First-principles data

Ti2HgN2 (P4mm) by DFT (PBEsol) => computed bandgap 0.00 eV
K5AuAs2 (P6_3/mmc), +1.6% biaxial strain in the (10-10) plane by GLLB-SC => computed bandgap 1.96 eV
LiBaGaP2 (I-4m2), +2% uniaxial strain along [001] by GW (G₀W₀@PBE) => computed bandgap 1.13 eV
ordered Mg0.625Cd0.375S (P-4) by HSE06@PBE => computed bandgap 3.48 eV